Relaxed structures from a DFT study of the etch step (*O)SiF3 + HCl(g) + H2O(g) → *OH + H2O(g) + SiClF3(g) (HCl breaking the last Si-O back bond, with H2O as the proton's relay; once the site has reacted with 1 HF) on α-quartz SiO2(0001) with 9.7 geminal silanols per nm²

They can include metastable forms, forms that only their symmetry keeps from distorting, and reference structures, such as a clean host or a free molecule. Many lattices were held, and may come from another functional. Learned potentials proposed many of the starting structures, and made any amorphous part.

A slab (1 Cl, 3 F, 30 H, 83 O and 35 Si atoms), relaxed in r2SCAN+rVV10 with the first 56 atoms held:
152
Lattice="12.8783 0 0 -6.4392 11.153 0 0 0 27.5" pbc="T T F"
O 4.898 0.035 6
H 0.004 0.703 6.009
O 0.299 1.628 6
H 8.283 2.296 6.009
O 8.578 3.221 6
H 3.683 3.89 6.009
O 3.978 4.815 6
H -0.916 5.483 6.009
O -0.621 6.408 6
H 7.363 7.076 6.009
O 7.658 8.001 6
H 2.764 8.669 6.009
O 3.058 9.595 6
H -1.836 10.263 6.009
H 6.634 0.006 6.192
H 2.035 1.599 6.192
H 10.314 3.192 6.192
H 5.714 4.786 6.192
H 1.115 6.379 6.192
H -3.484 7.972 6.192
H 4.794 9.565 6.192
O 7.541 0.274 6.441
O 2.942 1.867 6.441
O -1.658 3.46 6.441
O 6.621 5.053 6.441
O 2.022 6.647 6.441
O -2.578 8.24 6.441
O 5.701 9.833 6.441
Si 4.106 0.968 7.098
Si -0.493 2.562 7.098
Si 7.786 4.155 7.098
Si 3.187 5.748 7.098
Si -1.413 7.341 7.098
Si 6.866 8.935 7.098
Si 2.267 10.528 7.098
O 9.677 0.513 7.697
O 5.077 2.107 7.697
O 0.478 3.7 7.697
O 8.757 5.293 7.697
O 4.157 6.887 7.697
O -0.442 8.48 7.697
O -5.042 10.073 7.697
O -0.869 1.538 8.291
O 7.41 3.131 8.291
O 2.81 4.724 8.291
O -1.789 6.317 8.291
O 6.49 7.911 8.291
O 1.891 9.504 8.291
O -2.709 11.097 8.291
Si 10.744 0.739 8.89
Si 6.144 2.333 8.89
Si 1.545 3.926 8.89
Si -3.054 5.519 8.89
Si 5.225 7.113 8.89
Si 0.625 8.706 8.89
Si -3.974 10.299 8.89
O 6.626 0.913 9.476
O 2.047 2.515 9.495
O 10.331 4.105 9.472
O 5.706 5.699 9.492
O 1.099 7.297 9.515
O -3.478 8.887 9.481
O 4.78 10.475 9.495
O 10.039 1.567 10.077
O 5.471 3.163 10.096
O 0.854 4.764 10.086
O 9.154 6.374 10.102
O 4.493 7.938 10.069
O -0.07 9.552 10.09
O -4.668 11.133 10.083
Si 1.717 1.472 10.686
Si 9.989 3.064 10.658
Si 5.409 4.657 10.692
Si 0.831 6.249 10.718
Si -3.735 7.876 10.714
Si 4.439 9.428 10.681
Si -0.109 11.048 10.696
O 8.501 3.314 11.222
O 0.23 1.719 11.266
O 3.938 4.832 11.326
O 2.985 9.692 11.328
O 4.878 0.169 11.359
O -0.61 6.462 11.415
O 7.722 8.167 11.426
O 7.442 0.132 11.843
O 6.527 4.907 11.84
O 1.972 6.446 11.848
O -2.58 8.112 11.82
O 2.789 1.663 11.884
O -1.82 3.254 11.854
O 5.529 9.582 11.854
Si -0.475 2.589 12.432
Si 7.853 4.19 12.409
Si 4.147 1.057 12.493
Si 3.246 5.704 12.498
Si -1.319 7.402 12.527
Si 6.882 9.014 12.514
Si 2.311 10.604 12.49
O 0.531 3.737 12.942
O 9.787 0.575 13.011
O 5.091 2.269 13.009
O 8.933 5.25 12.955
O 4.342 6.748 13.044
O -5.124 10.278 13.042
O -0.261 8.472 13.098
H -5.671 10.897 13.548
O -0.799 1.632 13.7
O 7.461 3.248 13.66
O 2.802 4.775 13.748
O 3.835 0.116 13.779
O -1.836 6.553 13.803
O 6.509 8.064 13.773
O 1.933 9.719 13.785
Si 6.189 2.416 14.192
Si 1.477 3.995 14.234
Si 10.806 0.787 14.263
Si -3.031 5.569 14.258
Si 5.273 7.167 14.294
Si 0.775 8.724 14.325
O 6.551 0.942 14.692
O 1.641 7.419 14.782
O 5.027 10.601 14.846
O 2.017 2.632 14.928
O -2.245 4.318 14.907
O 5.97 5.871 15.024
H 1.189 6.612 15.11
F -3.207 9.059 15.052
H 4.591 9.762 15.093
Si -3.187 10.632 15.088
H 10.265 3.441 15.156
H 6.934 5.979 15.17
H 3.377 7.807 15.248
H 1.367 2.033 15.309
H -0.331 4.808 15.254
O 0.636 4.943 15.269
O 8.842 6.278 15.344
O 4.335 8.013 15.323
O 10.104 1.743 15.385
H 5.591 4.246 15.401
H 7.147 0.769 15.453
O 5.569 3.258 15.473
H -3.912 7.227 15.464
O -0.107 9.313 15.544
F -4.629 11.109 15.52
H 9.498 1.342 16.043
H 0.362 9.803 16.239
F -2.319 11.044 16.355
H 5.555 2.548 16.728
Cl 7.997 0.39 17.28
H 4.915 1.185 17.305
H 6.488 1.389 17.537
O 5.559 1.88 17.544

A slab (3 F, 27 H, 82 O and 35 Si atoms), relaxed in r2SCAN+rVV10 with the first 56 atoms held:
147
Lattice="12.8783 0 0 -6.4392 11.153 0 0 0 27.5" pbc="T T F"
O 4.898 0.035 6
H 0.004 0.703 6.009
O 0.299 1.628 6
H 8.283 2.296 6.009
O 8.578 3.221 6
H 3.683 3.89 6.009
O 3.978 4.815 6
H -0.916 5.483 6.009
O -0.621 6.408 6
H 7.363 7.076 6.009
O 7.658 8.001 6
H 2.764 8.669 6.009
O 3.058 9.595 6
H -1.836 10.263 6.009
H 6.634 0.006 6.192
H 2.035 1.599 6.192
H 10.314 3.192 6.192
H 5.714 4.786 6.192
H 1.115 6.379 6.192
H -3.484 7.972 6.192
H 4.794 9.565 6.192
O 7.541 0.274 6.441
O 2.942 1.867 6.441
O -1.658 3.46 6.441
O 6.621 5.053 6.441
O 2.022 6.647 6.441
O -2.578 8.24 6.441
O 5.701 9.833 6.441
Si 4.106 0.968 7.098
Si -0.493 2.562 7.098
Si 7.786 4.155 7.098
Si 3.187 5.748 7.098
Si -1.413 7.341 7.098
Si 6.866 8.935 7.098
Si 2.267 10.528 7.098
O 9.677 0.513 7.697
O 5.077 2.107 7.697
O 0.478 3.7 7.697
O 8.757 5.293 7.697
O 4.157 6.887 7.697
O -0.442 8.48 7.697
O -5.042 10.073 7.697
O -0.869 1.538 8.291
O 7.41 3.131 8.291
O 2.81 4.724 8.291
O -1.789 6.317 8.291
O 6.49 7.911 8.291
O 1.891 9.504 8.291
O -2.709 11.097 8.291
Si 10.744 0.739 8.89
Si 6.144 2.333 8.89
Si 1.545 3.926 8.89
Si -3.054 5.519 8.89
Si 5.225 7.113 8.89
Si 0.625 8.706 8.89
Si -3.974 10.299 8.89
O 6.624 0.912 9.477
O 2.05 2.527 9.523
O 10.307 4.101 9.476
O 5.703 5.695 9.487
O 1.098 7.297 9.513
O -3.484 8.884 9.477
O 4.798 10.474 9.481
O 10.034 1.565 10.077
O 5.471 3.164 10.099
O 0.848 4.767 10.082
O 9.146 6.377 10.098
O 4.499 7.932 10.07
O -0.075 9.546 10.086
O -4.644 11.143 10.095
Si 1.753 1.476 10.721
Si 9.981 3.06 10.668
Si 5.415 4.66 10.695
Si 0.82 6.249 10.713
Si -3.753 7.877 10.711
Si 4.442 9.426 10.66
Si -0.12 11.041 10.688
O 2.959 9.675 11.244
O 0.271 1.709 11.327
O 8.507 3.295 11.276
O 3.949 4.847 11.344
O 4.867 0.136 11.35
O -0.626 6.461 11.403
O 7.705 8.182 11.418
O 7.426 0.113 11.845
O -1.798 3.265 11.831
O 6.537 4.917 11.833
O -2.601 8.111 11.822
O 2.845 1.672 11.908
O 1.952 6.453 11.853
O 5.504 9.585 11.855
Si -0.464 2.614 12.446
Si 7.854 4.211 12.438
Si 2.323 10.583 12.422
Si 4.194 1.031 12.519
Si 3.243 5.732 12.497
Si -1.333 7.402 12.511
Si 6.867 9.028 12.511
O 9.833 0.532 12.904
O 0.533 3.779 12.937
O 8.947 5.293 12.931
O 4.299 6.816 13.04
O -5.139 10.288 13.043
O 5.225 2.148 13.055
O -0.256 8.48 13.053
H -5.655 10.854 13.635
O -0.843 1.716 13.742
O 7.462 3.341 13.733
O 1.974 9.673 13.714
O 3.874 0.074 13.793
O 2.792 4.83 13.765
O -1.827 6.577 13.813
O 6.493 8.084 13.776
Si 10.758 0.824 14.209
Si 1.467 4.041 14.237
Si 6.242 2.434 14.306
Si -3.047 5.606 14.257
Si 5.241 7.208 14.295
Si 0.759 8.774 14.275
O 7.031 1.117 14.842
O 1.992 2.686 14.941
O -2.286 4.343 14.918
O 5.019 10.687 14.858
O 5.864 5.892 15.027
O 1.474 7.517 14.995
H 6.601 0.299 15.15
H 10.194 3.464 15.099
H 1.055 6.634 15.139
F -3.21 9.091 15.134
H 4.591 9.84 15.095
Si -3.154 10.671 15.145
H 8.899 1.54 15.212
O 9.859 1.728 15.236
H -0.36 4.843 15.232
O 0.602 5.01 15.244
H 6.821 5.932 15.204
O 8.838 6.322 15.341
H 3.371 7.871 15.301
O 4.32 8.095 15.315
H 1.359 2.097 15.361
H 5.352 4.117 15.438
H -4.024 7.287 15.354
O -0.092 9.663 15.365
F 1.836 0.012 15.525
O 5.476 3.156 15.519
H -0.069 9.39 16.286
F -2.259 11.088 16.367

A slab (1 Cl, 3 F, 30 H, 83 O and 35 Si atoms), relaxed in r2SCAN+rVV10 with the first 56 atoms held:
152
Lattice="12.8783 0 0 -6.4392 11.153 0 0 0 27.5" pbc="T T F"
O 4.898 0.035 6
H 0.004 0.703 6.009
O 0.299 1.628 6
H 8.283 2.296 6.009
O 8.578 3.221 6
H 3.683 3.89 6.009
O 3.978 4.815 6
H -0.916 5.483 6.009
O -0.621 6.408 6
H 7.363 7.076 6.009
O 7.658 8.001 6
H 2.764 8.669 6.009
O 3.058 9.595 6
H -1.836 10.263 6.009
H 6.634 0.006 6.192
H 2.035 1.599 6.192
H 10.314 3.192 6.192
H 5.714 4.786 6.192
H 1.115 6.379 6.192
H -3.484 7.972 6.192
H 4.794 9.565 6.192
O 7.541 0.274 6.441
O 2.942 1.867 6.441
O -1.658 3.46 6.441
O 6.621 5.053 6.441
O 2.022 6.647 6.441
O -2.578 8.24 6.441
O 5.701 9.833 6.441
Si 4.106 0.968 7.098
Si -0.493 2.562 7.098
Si 7.786 4.155 7.098
Si 3.187 5.748 7.098
Si -1.413 7.341 7.098
Si 6.866 8.935 7.098
Si 2.267 10.528 7.098
O 9.677 0.513 7.697
O 5.077 2.107 7.697
O 0.478 3.7 7.697
O 8.757 5.293 7.697
O 4.157 6.887 7.697
O -0.442 8.48 7.697
O -5.042 10.073 7.697
O -0.869 1.538 8.291
O 7.41 3.131 8.291
O 2.81 4.724 8.291
O -1.789 6.317 8.291
O 6.49 7.911 8.291
O 1.891 9.504 8.291
O -2.709 11.097 8.291
Si 10.744 0.739 8.89
Si 6.144 2.333 8.89
Si 1.545 3.926 8.89
Si -3.054 5.519 8.89
Si 5.225 7.113 8.89
Si 0.625 8.706 8.89
Si -3.974 10.299 8.89
O 6.616 0.911 9.482
O 2.047 2.512 9.487
O 10.326 4.11 9.49
O 5.717 5.701 9.487
O 1.091 7.288 9.492
O -3.479 8.888 9.483
O 4.776 10.471 9.491
O 10.061 1.573 10.088
O 5.472 3.165 10.095
O 0.862 4.761 10.096
O 9.149 6.376 10.099
O 4.492 7.938 10.069
O -0.066 9.544 10.094
O -4.672 11.13 10.079
Si 1.714 1.468 10.677
Si 10.019 3.066 10.685
Si 5.423 4.661 10.688
Si 0.833 6.254 10.708
Si -3.739 7.875 10.716
Si 4.439 9.428 10.682
Si -0.116 11.04 10.699
O 0.231 1.711 11.259
O 8.534 3.288 11.276
O 3.955 4.851 11.324
O 2.984 9.696 11.328
O 4.866 0.136 11.36
O -0.599 6.463 11.422
O 7.722 8.168 11.434
O 7.43 0.126 11.849
O 6.55 4.903 11.829
O 1.989 6.488 11.814
O -2.58 8.105 11.819
O 2.79 1.658 11.871
O -1.769 3.274 11.863
O 5.529 9.585 11.853
Si 7.863 4.189 12.431
Si 4.136 1.035 12.483
Si -0.447 2.563 12.454
Si 3.27 5.767 12.466
Si -1.317 7.403 12.529
Si 6.886 9.029 12.518
Si 2.306 10.603 12.491
O 9.766 0.582 13.016
O 5.09 2.251 12.977
O 0.615 3.646 12.997
O 8.944 5.245 12.979
O 4.375 6.814 12.987
O -5.113 10.296 13.022
O -0.269 8.485 13.099
H -5.631 10.914 13.561
O -0.807 1.592 13.69
O 7.427 3.28 13.699
O 2.825 4.884 13.744
O 3.817 0.139 13.796
O -1.823 6.553 13.807
O 6.519 8.096 13.795
O 1.93 9.716 13.786
Si 6.157 2.421 14.181
Si 10.793 0.778 14.267
Si 1.565 4.005 14.254
Si -3.01 5.566 14.275
Si 5.277 7.186 14.276
Si 0.766 8.729 14.327
O 6.529 0.963 14.714
O 1.624 7.419 14.784
O -2.217 4.317 14.918
O 4.974 10.583 14.864
O 2.226 2.7 14.968
O 5.958 5.862 14.978
F -3.174 9.043 15.022
H 3.167 2.835 15.144
H 6.92 5.96 15.137
H 1.176 6.607 15.106
H 4.529 9.749 15.104
Si -3.224 10.616 15.083
H 10.296 3.437 15.166
H 3.36 7.772 15.232
H -0.285 4.742 15.272
O 0.676 4.911 15.284
O 4.316 7.982 15.321
O 10.097 1.757 15.376
O 5.421 3.253 15.423
H 5.508 4.241 15.359
O 8.86 6.27 15.361
H 7.154 0.795 15.451
H -3.899 7.22 15.482
O -0.108 9.328 15.546
F -4.672 11.034 15.513
H 9.514 1.365 16.056
H 0.369 9.804 16.245
F -2.36 11.044 16.354
H 5.524 2.5 16.751
Cl 7.998 0.412 17.296
H 4.925 1.121 17.283
H 6.509 1.355 17.522
O 5.552 1.831 17.535
